{"formula": "coherently strained Si0.75Ge0.25 on (001) silicon", "case": "Si atom (bonded to 3 Si at 2.35 to 2.50 Å; 2.0 Å from the defect's centre; 7.6 Å into the Si0.75Ge0.25 from the other interface) at a Si vacancy (charge -1; spin moment 1 μB; 7.6 Å into the Si0.75Ge0.25 from the interface) in a stack", "xc": "PBEsol ΔSCF on HSE06 geometries", "remark": "atoms' shifts narrowly missed their lab check; one small model of the interface; the frozen core made Si's shifts 12% too large in test molecules", "initial-state part of the Si 2p shift (relative to the mean line inside the Si0.75Ge0.25 without the defect) [eV]": 0.12}
{"formula": "cubic BAs", "case": "As-Si pair (As_B–Si_B), charge -1, atom: Si with 5 As at 2.27 to 2.52 Å, part of the defect", "xc": "r2SCAN ΔSCF", "remark": "such values missed their lab check; one k-point can split like atoms by about 0.3 eV; the frozen core may make Si's shifts 10 to 20% too large", "initial-state part of the Si 2p shift (relative to Si on B's site at charge +1) [eV]": -1.25}